Calculated properties

clean monoclinic HfO₂(001) slab, surface O atom (bonded to 2 Hf, and to C of the adsorbate; 0.2 Å below the adsorbate-free surface's top heavy atom) beside intact adsorbed CO2, θ = 0.95 nm⁻²
functional: PBEsol ΔSCF on r²SCAN+rVV10 geometries
remark: its lab check passed, but had no case like this; the surface is metastable, as it has a lower form
O 1s binding energy (referenced to the vacuum level of the adsorbate-free surface, calibrated to one measured line): 538.11 eV
O 1s CLS relative to the substrate component: 1.92 eV

amorphous In-Ga-Zn-O (In:Ga:Zn = 2:1:1), O atom (of those within 4 Å) whose 1s level changes most at an O vacancy (charge +2)
functional: HSE06 on r²SCAN geometries
remark: such values missed their lab check; a learned potential made the glass; some sites aren't minima in HSE06; some sites include a lasting rearrangement of the glass
average absolute ¹⁷O quadrupole coupling constant C_Q for 34 sites: 3.63 MHz
¹⁷O C_Q magnitude (min of 34 sites): 0.39 MHz
max abs(C_Q) of ¹⁷O over 34 sites: 6.75 MHz
site-to-site variation in the absolute ¹⁷O quadrupole coupling constant C_Q (1σ, 34 sites): 1.52 MHz
¹⁷O C_Q magnitude (mean of the 4 sites with 2 In and 1 Ga neighbors): 5.41 MHz
⟨abs(C_Q)⟩ of ¹⁷O over 4 sites bonded to 2 In, 1 Ga and 1 Zn: 2.91 MHz

HfC (Fm3̄m), Ge on the Hf site, Δμi ≤ 0 and vacancy E_f ≥ 0 as the only bounds on the rich limits, no limits from other compounds
functional: PBEsol on r²SCAN geometries
remark: not checked against measurements
Ge impurity formation energy in the Hf-rich limit, referenced to bulk Ge: 5.74 eV
Ge impurity formation energy in the C-rich limit, referenced to bulk Ge: 4.52 eV

reaction Cu(acac)2(g) + O3(g) → Cu(s) + Hacac(g) + CH3C(O)CHO(g) + CH2CO(g) + O2(g), Hacac: acetylacetone (enol), acac: acetylacetonate
functional: ωB97M-V with measured sublimation enthalpies
remark: this method missed its lab check
reaction enthalpy at 298 K: -2.04 eV